r2SCAN-D4/SMD//B3LYP-D4 predicts that aq. H2O2 oxidation of GaCl2(H2O)-NH2 (Ga-N bond, GaN cluster model) (3 additional explicit water molecules, 1 M etchant, stepwise oxidation) (remark: this method missed its lab check; includes the metal's uptake of water; the metal may hold too few waters) has a Gibbs energy of the reactant complex relative to the separated reactants (25 °C) of 12.5 kJ/mol, a Gibbs energy of the first transition state relative to the separated reactants (Ga-O forms and 3 H transfers, 25 °C) of 42.7 kJ/mol, a Gibbs energy of the intermediate relative to the separated reactants (with the bond whole and a new group other than water on the metal, 25 °C) of 19.0 kJ/mol, a Gibbs energy of the second transition state relative to the separated reactants (Ga-O forms, N-O forms, Ga-N breaks and O-O breaks, 25 °C) of 117.4 kJ/mol and a Gibbs energy of the product complex relative to the separated reactants (25 °C) of -81.4 kJ/mol.

LC-ωPBE-D3(BJ)/SMD//B3LYP-D4 gives the aqueous cleavage of the Si-N bond of SiH2(NH2)-NHSiH3 (a cluster model of hydrogen-rich nitride or polysilazane) by H3PO4 (3 further explicit waters, etchant at 1 mol/L, associative path) (remark: this method missed its lab check) a Gibbs energy of the reactant complex relative to the separated reactants (25 °C) of -5.1 kJ/mol, a Gibbs energy of the first transition state relative to the separated reactants (Si-O forms, 25 °C) of 6.4 kJ/mol, a Gibbs energy of the first intermediate relative to the separated reactants (adduct, 25 °C) of -37.4 kJ/mol, a Gibbs energy of the second transition state relative to the separated reactants (2 H transfers, 25 °C) of -10.0 kJ/mol, a Gibbs energy of the second intermediate relative to the separated reactants (adduct, 25 °C) of -44.4 kJ/mol and a Gibbs energy of the product complex relative to the separated reactants (25 °C) of -65.8 kJ/mol.

ωB97M-V/C-PCM//B3LYP-D4 predicts that the aqueous cleavage of the Zr-O bond of Zr(OH)3-OSi(OH)3 (a cluster model of a silicate of Zr) by water (3 further explicit waters, in pure water, hydrolysis) (remark: this method missed its lab check; includes the metal's uptake of water; the metal may hold too few waters; forms with a further bridge, which can be much lower, were left out) has a Gibbs energy of the reactant complex relative to the separated reactants (25 °C) of -58.1 kJ/mol, a Gibbs energy of the transition state relative to the separated reactants (Zr-O breaks, 25 °C) of 5.7 kJ/mol and a Gibbs energy of the product complex relative to the separated reactants (25 °C) of -26.7 kJ/mol.

ωB97M-V/SMD//B3LYP-D4 predicts that the oxidative reaction between the HO2⁻ ion and the Si–H bond of Si(SiH3)2F–H (a molecular model of silicon) in aqueous medium (3 additional explicit water molecules, 1 M etchant, stepwise oxidation) (remark: this method missed its lab check) has a Gibbs energy of the reactant complex relative to the separated reactants (25 °C) of 7.4 kJ/mol, a Gibbs energy of the intermediate relative to the separated reactants (adduct, 25 °C) of -29.4 kJ/mol and a Gibbs energy of the product complex relative to the separated reactants (25 °C) of -451.0 kJ/mol.

PBE0-D3(BJ)/SMD//B3LYP-D4 predicts that the wet-etch step in which aqueous OH⁻ breaks the Si-H bond in silicon native oxide (modeled as the cluster Si(OSiH3)2(SiH3)-H) (1 M etchant, 3 more waters treated explicitly, associative channel) (remark: this method missed its lab check) has a Gibbs energy of the reactant complex relative to the separated reactants (25 °C) of 38.0 kJ/mol, a Gibbs energy of the first transition state relative to the separated reactants (Si-O forms and H transfer, 25 °C) of 41.6 kJ/mol, a Gibbs energy of the intermediate relative to the separated reactants (adduct, 25 °C) of 1.2 kJ/mol, a Gibbs energy of the second transition state relative to the separated reactants (Si-H breaks and 2 H transfers, 25 °C) of 30.2 kJ/mol and a Gibbs energy of the product complex relative to the separated reactants (25 °C) of -100.9 kJ/mol.

PBE0-D3(BJ)/SMD//B3LYP-D4 predicts that the aqueous cleavage of the Ga-O bond of Ga(OH)2(H2O)-OSi(OH)3 (a cluster model of a silicate of Ga) by HF2⁻ (3 further explicit waters, etchant at 1 mol/L, a path on which the metal first binds the new group) (remark: this method missed its lab check; includes the metal's uptake of water; the metal may hold too few waters; forms with a further bridge, which can be much lower, were left out) has a Gibbs energy of the reactant complex relative to the separated reactants (25 °C) of -23.7 kJ/mol, a Gibbs energy of the first transition state relative to the separated reactants (Ga-F forms and H transfer, 25 °C) of 3.0 kJ/mol, a Gibbs energy of the first intermediate relative to the separated reactants (with the bond whole and a new group other than water on the metal, 25 °C) of -41.2 kJ/mol, a Gibbs energy of the second transition state relative to the separated reactants (Ga-F forms, 25 °C) of -4.2 kJ/mol, a Gibbs energy of the second intermediate relative to the separated reactants (with the bond whole and a new group other than water on the metal, 25 °C) of -40.4 kJ/mol and a Gibbs energy of the third transition state relative to the separated reactants (H transfer, 25 °C) of -9.7 kJ/mol.

LC-ωPBE-D3(BJ)/SMD//B3LYP-D4 gives aqueous-phase scission of the gallium–oxygen bond in Ga(OH)2(H2O)-OGa(OH)2(H2O) (a molecular model for Ga2O3) by HCl (1 M pre-complexed etchant, +3 explicit H2O, new metal-ligand bond forms first) (remark: this method missed its lab check; includes the metal's uptake of water; the metal may hold too few waters; forms with a further bridge, which can be much lower, were left out) a Gibbs energy of the reactant complex relative to the separated reactants (25 °C) of -28.8 kJ/mol, a Gibbs energy of the first transition state relative to the separated reactants (Ga-Cl forms, 25 °C) of -3.8 kJ/mol, a Gibbs energy of the intermediate relative to the separated reactants (with the bond whole and a new group other than water on the metal, 25 °C) of -44.1 kJ/mol, a Gibbs energy of the second transition state relative to the separated reactants (Ga-O breaks, 25 °C) of -13.9 kJ/mol and a Gibbs energy of the product complex relative to the separated reactants (25 °C) of -29.6 kJ/mol.

ωB97M-V/C-PCM//B3LYP-D4 predicts that the aqueous cleavage of the Si-H bond of SiH(SiH3)2-H (a cluster model of silicon) by water (helped by HF) (3 further explicit waters, etchant at 1 mol/L, associative path) (remark: this method missed its lab check) has a Gibbs energy of the reactant complex relative to the separated reactants (25 °C) of 37.3 kJ/mol, a Gibbs energy of the first transition state relative to the separated reactants (Si-O forms and H transfer, 25 °C) of 154.5 kJ/mol, a Gibbs energy of the intermediate relative to the separated reactants (adduct, 25 °C) of 145.2 kJ/mol and a Gibbs energy of the product complex relative to the separated reactants (25 °C) of -13.7 kJ/mol.

PBE0-D3(BJ)/SMD//B3LYP-D4 predicts that Si–O scission by 2 HF(aq) in the Si(OSiH3)F2-OSiH3 cluster representing SiO2 (microsolvated by 3 additional H2O, c(preassociated etchant) = 1 mol/L, associative path) (remark: this method missed its lab check) has a Gibbs energy of the reactant complex relative to the separated reactants (25 °C) of 35.1 kJ/mol, a Gibbs energy of the first transition state relative to the separated reactants (Si-F forms, 25 °C) of 49.6 kJ/mol, a Gibbs energy of the first intermediate relative to the separated reactants (adduct, 25 °C) of 36.2 kJ/mol, a Gibbs energy of the second intermediate relative to the separated reactants (adduct, 25 °C) of 45.4 kJ/mol, a Gibbs energy of the third transition state relative to the separated reactants (Si-O breaks, 25 °C) of 56.2 kJ/mol and a Gibbs energy of the product complex relative to the separated reactants (25 °C) of 18.4 kJ/mol.

PBE0-D3(BJ)/SMD//B3LYP-D4 gives the aqueous cleavage of the Si-N bond of Si(NH2)F2-N(SiH3)2 (a cluster model of silicon nitride) by water (helped by H3PO4) (3 further explicit waters, etchant at 1 mol/L, associative path) (remark: this method missed its lab check) a Gibbs energy of the reactant complex relative to the separated reactants (25 °C) of 34.3 kJ/mol, a Gibbs energy of the first intermediate relative to the separated reactants (adduct, 25 °C) of 5.8 kJ/mol, a Gibbs energy of the second intermediate relative to the separated reactants (adduct, 25 °C) of -17.1 kJ/mol, a Gibbs energy of the third transition state relative to the separated reactants (Si-O forms, 25 °C) of 7.7 kJ/mol, a Gibbs energy of the third intermediate relative to the separated reactants (adduct, 25 °C) of -20.9 kJ/mol and a Gibbs energy of the fourth transition state relative to the separated reactants (Si-O breaks and H transfer, 25 °C) of 4.0 kJ/mol.

LC-ωPBE-D3(BJ)/SMD//B3LYP-D4 predicts that acid hydrolysis of the Si–O bond in Si(OH)3-OTi(OH)3 (titanium silicate cluster model) with H3O⁺ in aqueous solution (1 M etchant, 3 more waters treated explicitly, associative channel) (remark: this method missed its lab check; includes the metal's uptake of water; the metal may hold too few waters; forms with a further bridge, which can be much lower, were left out) has a Gibbs energy of the reactant complex relative to the separated reactants (25 °C) of 19.8 kJ/mol, a Gibbs energy of the first transition state relative to the separated reactants (Si-O forms, 25 °C) of 68.9 kJ/mol, a Gibbs energy of the first intermediate relative to the separated reactants (adduct, 25 °C) of 51.1 kJ/mol, a Gibbs energy of the second intermediate relative to the separated reactants (adduct, 25 °C) of 62.7 kJ/mol, a Gibbs energy of the third transition state relative to the separated reactants (Si-O breaks, 25 °C) of 67.6 kJ/mol and a Gibbs energy of the product complex relative to the separated reactants (25 °C) of 28.7 kJ/mol.

ωB97M-V/C-PCM//B3LYP-D4 gives the aqueous cleavage of the In-O bond of In(OH)F(H2O)-OIn(OH)2(H2O) (a cluster model of In2O3) by HCl (3 further explicit waters, etchant at 1 mol/L, its parts already together, a path on which the metal first binds the new group) (remark: this method missed its lab check; includes the metal's uptake of water; the metal may hold too few waters; forms with a further bridge, which can be much lower, were left out) a Gibbs energy of the reactant complex relative to the separated reactants (25 °C) of -118.8 kJ/mol, a Gibbs energy of the first transition state relative to the separated reactants (In-Cl forms, 25 °C) of -71.5 kJ/mol, a Gibbs energy of the intermediate relative to the separated reactants (with the bond whole and a new group other than water on the metal, 25 °C) of -145.0 kJ/mol, a Gibbs energy of the second transition state relative to the separated reactants (In-O breaks, 25 °C) of -95.7 kJ/mol and a Gibbs energy of the product complex relative to the separated reactants (25 °C) of -84.5 kJ/mol.

r2SCAN-D4/SMD//B3LYP-D4 gives Zr–O bond cleavage in the zirconium silicate cluster model Zr(OH)3–OSi(OH)3 by HF with H3O⁺ in aqueous solution (1 M pre-complexed etchant, +3 explicit H2O, new metal-ligand bond forms first) (remark: this method missed its lab check; includes the metal's uptake of water; the metal may hold too few waters; forms with a further bridge, which can be much lower, were left out) a Gibbs energy of the reactant complex relative to the separated reactants (25 °C) of -76.3 kJ/mol, a Gibbs energy of the first transition state relative to the separated reactants (Zr-F forms, 25 °C) of -44.5 kJ/mol, a Gibbs energy of the first intermediate relative to the separated reactants (with the bond whole and a new group other than water on the metal, 25 °C) of -111.7 kJ/mol, a Gibbs energy of the second transition state relative to the separated reactants (2 H transfers, 25 °C) of -75.7 kJ/mol, a Gibbs energy of the second intermediate relative to the separated reactants (with the bond whole and a new group other than water on the metal, 25 °C) of -78.3 kJ/mol and a Gibbs energy of the third transition state relative to the separated reactants (Zr-O breaks, 25 °C) of -52.2 kJ/mol.

PBE0-D3(BJ)/SMD//B3LYP-D4 gives the aqueous cleavage of the Si-Si bond of SiH(OH)-SiH2 in the ring SiH(OH)(SiH2)4 (a cluster model of amorphous silicon) by water (3 further explicit waters, in pure water, direct path with no adduct) (remark: this method missed its lab check) a Gibbs energy of the reactant complex relative to the separated reactants (25 °C) of 8.4 kJ/mol, a Gibbs energy of the first transition state relative to the separated reactants (Si-O forms, Si-Si breaks and H transfer, 25 °C) of 84.7 kJ/mol, a Gibbs energy of the intermediate relative to the separated reactants (with the bond broken and a new group on the center, 25 °C) of 61.0 kJ/mol, a Gibbs energy of the second transition state relative to the separated reactants (2 H transfers, 25 °C) of 62.0 kJ/mol and a Gibbs energy of the product complex relative to the separated reactants (25 °C) of -71.9 kJ/mol.

PBE0-D3(BJ)/SMD//B3LYP-D4 predicts that NH3-assisted hydrolysis of the Ga–O bond in the Ga2O3 cluster model Ga(OH)2(H2O)-OGa(OH)2(H2O) in aqueous solution (hydrolysis reaction, 3 additional explicit waters, etchant concentration 1 mol/L) (remark: this method missed its lab check; includes the metal's uptake of water; the metal may hold too few waters; forms with a further bridge, which can be much lower, were left out) has a Gibbs energy of the reactant complex relative to the separated reactants (25 °C) of -31.6 kJ/mol, a Gibbs energy of the transition state relative to the separated reactants (Ga-O breaks, 25 °C) of 2.1 kJ/mol and a Gibbs energy of the product complex relative to the separated reactants (25 °C) of -23.3 kJ/mol.

r2SCAN-D4/SMD//B3LYP-D4 gives the rupture of the Ge–H bond of the Ge model cluster GeH(GeH3)2–H by HF(aq) (extra explicit H2O: 2, etchant: 1 mol/L, pathway: direct, no adduct) (remark: this method missed its lab check) a Gibbs energy of the reactant complex relative to the separated reactants (25 °C) of 25.7 kJ/mol, a Gibbs energy of the transition state relative to the separated reactants (Ge-F forms, Ge-H breaks and H transfer, 25 °C) of 136.1 kJ/mol and a Gibbs energy of the product complex relative to the separated reactants (25 °C) of 18.0 kJ/mol.